With r2SCAN meta-GGA, we obtain for Pb<sub>2</sub>OF<sub>2</sub> in P4<sub>2</sub>/mcm a static k value of 18.
Calculations on YRbSe<sub>2</sub> in R-3m with r2SCAN+rVV10 yield a static k value of 11.
With r2SCAN meta-GGA, we obtain for Pr2ScIrO6 in P21/c a static k value of 19.
Calculations on Sr<sub>2</sub>ScO<sub>6</sub>As in Cmc2<sub>1</sub> with r2SCAN meta-GGA yield a static k value of 10.
Calculations on baddeleyite-type tantalum oxynitride with r2SCAN meta-GGA yield a static k value of 25.
Calculations on LaBN<sub>2</sub> in R-3m with r2SCAN meta-GGA yield a static k value of 15.
With r2SCAN meta-GGA, we obtain for OsSnS in Pmn2<sub>1</sub> a static k value of 27.
With r2SCAN meta-GGA, we obtain for ZrLi<sub>2</sub>Te<sub>3</sub> in C2/m a static k value of 35.
Calculations on low-temperature monoclinic barium bismuthate in P2<sub>1</sub>/c with r2SCAN meta-GGA yield a static k value of 34. As measured, BaBiO3 (C2/m) has a static permittivity of 30.4.
With r2SCAN meta-GGA, we obtain for lithium monoarsenide in P2<sub>1</sub>2<sub>1</sub>2<sub>1</sub> a static k value of 18.
Calculations on Rb2GeF6 in P-3m1 with HSE06 hybrid DFT yield a static k value of 7.
Calculations on AsPO<sub>4</sub> in P2<sub>1</sub> with HSE06 hybrid DFT yield a static k value of 16.
With r2SCAN meta-GGA, we obtain for SrNaAs in P-62m a static k value of 16.
Calculations on cesium selenocyanate in Pnma with r2SCAN+rVV10 yield a static k value of 5.
Calculations on BAsO<sub>3</sub> in Cc with r2SCAN meta-GGA yield a static k value of 6.
Calculations on tetragonal BiOI in P4/nmm with r2SCAN meta-GGA yield a static k value of 73.
Calculations on Ti<sub>2</sub>Nd<sub>2</sub>O<sub>5</sub>Se<sub>2</sub> in I4/mmm with r2SCAN meta-GGA yield a static k value of 165.
Calculations on TaSmRa<sub>2</sub>O<sub>6</sub> in Fm-3m with r2SCAN meta-GGA yield a static k value of 42.
With r2SCAN meta-GGA, we obtain for elpasolite-type GaNaK<sub>2</sub>F<sub>6</sub> a static k value of 7.
Calculations on BaB<sub>2</sub>O<sub>6</sub>H<sub>4</sub> in C2/m with r2SCAN meta-GGA yield a static k value of 8.
Calculations on FeSiSe in Pmn2<sub>1</sub> with r2SCAN meta-GGA yield a static k value of 33.
With r2SCAN meta-GGA, we obtain for VO2F in Cc a static k value of 30.
With r2SCAN+rVV10, we obtain for Tl<sub>2</sub>GeI<sub>4</sub> in P2<sub>1</sub>2<sub>1</sub>2 a static k value of 24.
With r2SCAN meta-GGA, we obtain for Zn<sub>2</sub>Si<sub>2</sub>O<sub>11</sub>P<sub>2</sub> in P1 a static k value of 6.